Calculated properties

According to HISS, an N dangling bond (backed by two Si and one Al) with added F near the interface of Si3N4 on the polar faces of Al0.25Ga0.75N (1.1 Å into the amorphous Si3N4 from interface 1, the metal face, (0001), of Al0.25Ga0.75N against Si3N4) (remark: one site in one model; a lower structure may be missing; the passivant doesn't stay bonded at the defect; the defect moves or rebonds away from this site; the same calculation in HSE06 missed its lab check) has a (-1/-2) charge transition level above the VBM of Al0.25Ga0.75N of 2.40 eV.

At the TASK level, an Al vacancy near the interface of SiO2 on polar Al0.25Ga0.75N surfaces (distance into Al0.25Ga0.75N from interface 1 of 3.1 Å, interface 1 being the metal-polar (0001) face of Al0.25Ga0.75N against SiO2, neighbours 4 N) (remark: one site in one model; a metastable level in HSE06; a broken-symmetry spin state; the same calculation in HSE06 missed its lab check) shows a (+1/0) charge transition level above the VBM of Al0.25Ga0.75N of 0.19 eV.

According to TASK, an O vacancy decorated with 2 H atoms in the interfacial region of Al2O3 on Al0.25Ga0.75N(0001) (Al2O3/Al0.25Ga0.75N interface #1 (Ga-polar, (0001)), 0.8 Å on the amorphous Al2O3 side) (remark: one site in one model; a metastable level in HSE06; the passivant doesn't stay bonded at the defect; the same calculation in HSE06 missed its lab check) has a (+2/+1) charge transition level above the VBM of Al0.25Ga0.75N of 3.13 eV and a (+1/0) charge transition level above the VBM of Al0.25Ga0.75N of 0.87 eV.